Computed values

HSE06 predicts that an N vacancy near the interface of SiO2 on Si3N4 (model 2) (in the amorphous Si3N4, 0.0 Å away from interface 1) (remark: one site in one model; this method missed its lab check) has a transition level above valence band of amorphous Si3N4 (0/-1) of 2.75 eV.